First-principles data

The band of the rock of NH2 bonded to Si (the lower in wavenumber of 2 such; 2 modes per cell) at the reacting site after the step N-H* + MoCl5 → N-MoCl4* + HCl on β-Si$_{3}$N$_{4}$(0001) with NH$_{2}$ and NH coverages of 6.0 and 6.0 nm⁻² (1.5 nm² cell) was studied in PBEsol (remark: not checked against measurements; the product may have lower forms; less sure, as it couples to atoms that were held), where its per-cell infrared absorption intensity for light polarized normal to the surface equals 0.5 km/mol.
Within RPBE//rev-vdW-DF2, SiClN(C(CH$_{3}$)(NCH(CH$_{3}$)$_{2}$))(CH(CH$_{3}$)$_{2}$)* → iPr-amd* + SiCl* on the Co/Si-terminated CoSi(100) surface (iPr-amd: N,N'-diisopropylacetamidinate) is found to have an activation energy (E$_{a}$) relative to the adsorbed reactant state of 0.20 eV.
Within PW6B95-D3(BJ)//ωB97X-D3(BJ), the reactant complex of the gas-phase reaction Si(CH3)3(NHSi(CH3)3) + SiF(OH)(OSiH3)2 → Si(CH3)3(OSiF(OSiH3)2) + Si(CH3)3(NH2) (singlet; second reactant: a molecular model of a silanol beside a fluoride; surface modeled: silica) (remark: not checked against measurements) is found to have a relative enthalpy at 298 K (vs. separated reactants) of -42.5 kJ/mol.
B on C's site in C (space group Fd-3m) (charge -1, no free-carrier scattering, 1e20 defects/cm³) was studied in PBEsol (partly with r2SCAN force constants) + T-matrix and Boltzmann transport (remark: the same calculation in r2SCAN missed its lab check on dopants that give free carriers), where its lattice thermal conductivity reduction at 300 K equals 12 % and its excess thermal resistivity at 300 K equals 0.060 m K/kW.
InNiY (space group P-62m, #189) (r2SCAN structure) was studied in HSE06 + Boltzmann transport with a constant mean free path (remark: not checked against measurements), where its transverse ordinary magnetoresistance Δρ/ρ$_{0}$ (three-axis mean, B × mean free path = 100 T·nm) equals 2.8 %, its transverse ordinary magnetoresistance Δρ/ρ$_{0}$ (three-axis mean, B × mean free path = 1000 T·nm) equals 53 %, its ordinary (orbital) longitudinal magnetoresistance averaged over three axes at a field–mean-free-path product of 100 T nm equals 1.3 % and its ordinary (orbital) longitudinal magnetoresistance averaged over three axes at a field–mean-free-path product of 1000 T nm equals 20 %.
Within RPBE on r2SCAN geometries, 1/2[11-1](112) slip in GaNi (space group Pm-3m, #221) (remark: not checked against measurements) is found to have a generalized stacking fault energy (GSFE) at the end of the slip path, relaxed only normal to the fault plane of 567 mJ/m².
Within optB88-vdW//rev-vdW-DF2, HI* + O* → OH* + I* on an Si-terminated tetragonal-phase WSi$_{2}$(112) slab (remark: not checked against measurements; the surface itself rearranges) is found to have a ΔE$_{rxn}$ (species adsorbed separately) of -1.70 eV.
Within r2SCAN+rVV10, a free-standing (-101) slab of monoclinic (P21/c) Hf$_{0.5}$Zr$_{0.5}$O$_{2}$ with 10 cation layers (Hf and Zr in alternate planes, bare) (remark: not checked against measurements) is found to have a surface stress f along the 5.21 Å cell axis (f > 0 for tension) of -2.39 N/m, an in-plane surface stress normal to the 5.21 Å lattice vector (positive = tensile) of 4.90 N/m and a magnitude of the surface stress f$_{xy}$ (x along the 5.21 Å cell edge) of 0.01 N/m.
a 5-atom Ir cluster on hydroxylated α-Al2O3(0001), with 15.3 bridging OH per nm² (lowest form found, unreacted with the surface) was studied in r2SCAN+rVV10 (remark: this method missed its lab check), where its per-atom dissociation energy of the supported cluster into isolated adatoms equals 2.79 eV, its E$_{detach}$ (one atom to an isolated adatom) equals 3.31 eV, its energy per atom relative to the bulk metal equals 3.39 eV, its binding energy per atom relative to free atoms (positive = bound) equals 4.19 eV and its dissociation energy into adsorbed 3-atom and 2-atom clusters equals 3.99 eV.
Within HSE06 on r2SCAN+rVV10 geometries, polar orthorhombic (Pca21) ZrO2 with Ti on 6.25% of the cation sites (clamped to the polar phase's (001) plane at +2% biaxial strain, in its own lowest orientation, one quasi-random Zr30Ti2O64 cell) (remark: not checked against measurements) is found to have a calculated electronic band gap (counting any defect levels) of 4.77 eV.
Within PBE0-D3(BJ)/SMD//B3LYP-D4 with no outer waters, the aqueous equilibrium [Mg(H2O)6]²⁺ + NH3 ⇌ [Mg(NH3)(H2O)5]²⁺ + H2O (remark: the same calculation in ωB97M-V/SMD missed its lab check; the method's mean absolute error on like measurements is 8.8 log units) is found to have a log10 of the association constant at 25 °C of 2.3.
Within r2SCAN, a Ga vacancy with added 3 H near the interface of amorphous SiO2 on amorphous InGaZnO4 (model 2) (2.4 Å into the amorphous InGaZnO4 from interface 1) (remark: one site in one model; the glass itself may hold the carrier; includes a wider rearrangement of the stack; an unsure charge correction; the same calculation in HSE06 missed its lab check) is found to have an E$_{t}$ − E$_{v}$ (+4/0), a-InGaZnO$_{4}$ of 0.14 eV.
Within RPBE//rev-vdW-DF2, cyclo[CH2CH2CH2CH2CH2CH2CHCH] adsorbed on Pt(111) (remark: the same calculation in rev-vdW-DF2 missed its lab check) is found to have an adsorbate binding energy (negative = attractive) of -0.41 eV and a formation energy relative to CH$_{4}$(g) and H$_{2}$(g) of 7.66 eV.
A Cl atom (bonded to Ga) of gaseous gallium monochloride (GaCl) (isolated molecule) was studied in r2SCAN on r2SCAN+rVV10 geometries, where its ground-state partial charge on Cl from Bader analysis equals -0.63 e and its final-state Bader charge of Cl, including the core-hole charge equals 0.10 e.
The reaction Mg(CH3CN)2* + 2 Cl* → Mg vacancy + MgCl2(CH3CN)2(g) at a top Mg atom (originally bonded to 5 Cl) on MgCl$_{2}$(10-14) slab (1.56 nm² cell) was studied in rev-vdW-DF2//r2SCAN+rVV10 (remark: not checked against measurements; a state may be metastable), where its desorption energy of the volatile etch product equals 2.64 eV.
A surface Cu atom (bonded to 9 Cu, and to Si of the adsorbate; level with the adsorbate-free surface's top heavy atom; one of 2 alike) beside intact adsorbed SiH3 on bare Cu(111) (coverage 1.14 per nm²) was studied in r2SCAN on r2SCAN+rVV10 geometries, where its ground-state partial charge on Cu from Bader analysis equals -0.04 e, its final-state Bader charge of Cu, including the core-hole charge equals 0.47 e and its spread of the Cu 2p3/2 initial-state shifts across like atoms (highest minus lowest) equals 0.05 eV.
The etch step (*Si)GeCl3 + HCl(g) → *SiH + GeCl4(g) (HCl breaking the last Ge-Si back bond) on (111)-oriented silicon in which every top surface atom carries one H atom (1.15 nm² cell) was studied in r2SCAN+rVV10, where its change in outward dipole moment per cell from the initial surface to the transition state equals -0.09 e Å, its q$_{Hirshfeld}$(reacting Si, TS) equals 0.06 e, its q$_{Hirshfeld}$(reacting Ge, TS) equals 0.36 e, its q$_{Hirshfeld}$(reacting Cl, TS) equals -0.15 e, its q$_{Hirshfeld}$(reacting H, TS) equals -0.01 e and its outward surface dipole change per cell from before to after the step, with any gas-phase product removed equals 0.42 e Å.
Within rev-vdW-DF2, the reaction dmpd* → CH3C(CH)CHC(CH2)CH3* + H* on Ru(0001) (dmpd: 2,4-dimethylpentadienyl) is found to have a d$_{TS}$(C-H), breaking bond of 1.56 Å, a ν$_{imag}$ of the transition state (magnitude, slab frozen) of 829 cm^-1, a net QTAIM charge on the adsorbate in the transition state of -0.71 e and a zero-point vibrational energy correction to the forward reaction barrier of -0.13 eV.
Within r2SCAN + transition-state theory, H_i in a-InGaZnO$_{4}$ (mean over sites) (remark: a learned potential made the glass; not checked against measurements; in r2SCAN it would probably ionise first at some sites) is found to have a common logarithm of the jump frequency in s⁻¹ for the lowest-barrier H migration step among metal cations, charge state -1, at 100 °C of 2.8, a common logarithm of the jump frequency in s⁻¹ for the lowest-barrier H migration step among metal cations, charge state -1, at 250 °C of 5.8 and a common logarithm of the jump frequency in s⁻¹ for the lowest-barrier H migration step among metal cations, charge state -1, at 400 °C of 7.4.
Within harmonic transition-state theory on r2SCAN+rVV10//rev-vdW-DF2, SiH(CH$_{3}$)$_{3}$* → SiH(CH$_{3}$)$_{2}$* + CH$_{3}$* on Co(0001) (remark: the same calculation in rev-vdW-DF2 missed its lab check on barriers; it probably has a faster way to split) is found to have a log₁₀ of the forward rate constant k$_{f}$ (s⁻¹) at 200 °C of -0.6, a log₁₀ of the forward rate constant k$_{f}$ (s⁻¹) at 300 °C of 1.3, a log₁₀ of the forward rate constant k$_{f}$ (s⁻¹) at 400 °C of 2.7, a common logarithm of the rate constant of the back reaction in s⁻¹ per site, at 300 °C and unit coverages of -7.9 and a log10 of the reactive sticking coefficient at 300 °C of -9.9.
benzotriazole adsorbed on a free monolayer of MoS2 (coverage 0.72 per nm², intact) was studied in r2SCAN+rVV10, where its nearest nonbonded approach of adsorbate N to surface S equals 3.27 Å.
EtOH adsorbed on bare monoclinic WO3(001) (coverage 0.92 per nm², intact) was studied in RPBE-D3//r2SCAN+rVV10, where its electronic adsorption energy ΔE$_{ads}$, exothermic negative equals -0.97 eV.
Within r2SCAN + Landauer transport, S_Ru substitution at the Σ3 (112)[1-10] STGB in CsCl-type RuAl (2.29 solute atoms per nm²) (remark: this method missed its lab check on pure metals' clean boundaries; may not be converged) is found to have a ΔRA relative to the clean boundary of 0.589 fΩ m², a RA of 1.24 fΩ m², a mean electron reflectance of 63.0 % and an area-normalised Landauer conductance, G/A of 0.5061 ×10¹⁵ S/m².
InGaZnO4 (R3m) with Ge on 6.25% of the In sites (7.7×10²⁰ cm⁻³) (crystal with Ga and Zn in separate layers, periodic array of neutral dopants, at the undoped r2SCAN lattice, no spin-orbit coupling) was studied in LAK on r2SCAN geometries (remark: not checked against measurements), where its E$_{F}$ − E$_{C}$ (undoped host with the same number of electrons in jellium) equals 0.973 eV.